Simulation summary

| formula | symmetry | case | functional | remark | result |
|---|---|---|---|---|---|
| ordered Mg0.2Zn0.8O | No. 166 | (0001)-plane biaxial strain: -1% | DFT-PBEsol | - | energy relative to the unstrained cell 2.233 meV/atom; mean in-plane stress, positive in tension -3.448 GPa |
| ordered Si0.125Ge0.875 | No. 156 | uniaxial strain ε = -1.5% along [0001] | GFN1-xTB (tight binding) | - | lowest optical phonon at the zone centre (negative if imaginary) 41.04 cm⁻¹ |
| CO2 | No. 180 | - | DFT-PBE | - | energy relative to the P6422 structure 0.00 meV/atom |
| ordered Sc0.5In0.5N | No. 166 | - | PET-MAD-S 1.6+D3(BJ) (machine-learned potential) | - | shear modulus (Hill average) 119.3 GPa; Young's modulus (Hill average) 298.8 GPa; elastic constant C11 396.3 GPa; elastic constant C12 113.3 GPa; elastic constant C13 101.2 GPa; elastic constant C33 385.1 GPa |
| ordered W0.5Mo0.5O3 | No. 99 | - | PET-MAD-S 1.6 (machine-learned potential) | - | volume 14 Å³/atom |
| Ta5NbN6 | No. 25 | - | PET-OMAD-S (machine-learned potential) | - | lowest optical phonon at the zone centre (negative if imaginary) 116.3 cm⁻¹ |
| Cd4SeSTe2 | Pm | +2.4% biaxial strain in the (001) plane | DFT-HSE06 | - | calculated band gap 0.5 eV |
| InSc2BN4 | No. 8 | - | RPBE | doubtful: this method may have relaxed the cell to another structure than the given one | mean electron effective mass 0.33 m_e |
| InGaSe3 | No. 194 | fixed InGaS3 cell | DFT-PBEsol | doubtful | density of states within about 0.2 eV of the Fermi level 0.021 states/eV per atom |
| Li2TiTeO6 | R3 | on the lattice of Li2ZrTeO6 | DFT-r2SCAN | doubtful: two programs disagree under PBEsol | hole mass (harmonic mean over directions) 3.974 m_e |
| alpha-NaAlO2 | - | - | DFT-PBE | doubtful | hole mass (harmonic mean over directions) 2.307 m_e |
| CoPtPd2Si4 | No. 6 | uniaxial strain ε = +1.5% along [001] | DFT-PBE | - | calculated band gap 0.0 eV |